Simulation summary

alpha-quartz germanium oxide (No. 152), aluminum substituting for germanium, charge 0, spin 1/2, about C1 symmetry, nucleus: Ge with 4 O at 1.71 to 1.75 Å, 3.48 Å from the atom with the most spin by DD-PBE0 on HSE06 geometries (remark: HSE06, which gave the structure, may spread the hole too far) => ⁷³Ge NQCC (eQV_zz/h) 17.8 MHz, Voronoi spin population of the atom -0.001 electrons